DFT results

PBEsol gives Cd₂HgSeTe₂ (Cm) a formation energy from the elements of -0.3 eV/atom.
rMS-RPBEl gives Cu4Ge2S2TeSe3 (P1) (remark: doubtful: it includes the strain energy of another functional's geometry) a formation energy from the elements of -0.1 eV/atom.
PET-MAD-S 1.6 (machine-learned potential) gives TaNbPd₁₂Zn₂ (I4/mmm) a formation energy from the elements of -0.5 eV/atom.
r2SCAN+rVV10 gives SrCaNi₄F₁₂ (C2/m) (remark: doubtful: it includes the strain energy of another functional's geometry) a formation energy from the elements of -2.9 eV/atom.
PBEsol predicts that Mn4Co5Cu3Al4 (P-43m) has a formation energy from the elements of -0.2 eV/atom.
PBEsol gives Ga4Al3N7 (R3m) a formation energy from the elements of -1.0 eV/atom.
LDA gives Ca₃SiN₃ (R-3) (remark: doubtful: it includes the strain energy of another functional's geometry) a formation energy from the elements of -1.4 eV/atom.
PBEsol gives NbRhNi₂ (Pmmn) a formation energy from the elements of -0.4 eV/atom.
r²SCAN gives Mg3RhAg2 (P4/mmm) a formation energy from the elements of -0.3 eV/atom.
r2SCAN+SOC gives Hf₄Zr₂CN₅ (C2/m) (remark: doubtful: it includes the strain energy of another functional's geometry) a formation energy from the elements of -1.8 eV/atom.
PBEsol predicts that MnNiCu2 (I4/mmm) has a formation energy from the elements of 0.0 eV/atom.
HSE06 predicts that Fe₆BGe₂ (P-62m) (remark: doubtful: it includes the strain energy of another functional's geometry) has a formation energy from the elements of 0.0 eV/atom.